Simulation summary

Formula	Symmetry	Functional	Magnetization M [μB per atom]
CdFeI4	I-4	r2SCAN+rVV10	0.00